Simulation summary

With r2SCAN+U, we obtain for ZnV3O8 (Iba2) (remark: without LO-TO splitting) a highest zone-center phonon frequency of 1015 cm-1. Calculations on orthorhombic Bi<sub>2</sub>SiO<sub>5</sub> (Cmc2<sub>1</sub>) with r2SCAN+rVV10 (remark: without LO-TO splitting) yield a highest zone-center phonon frequency of 1042 cm-1.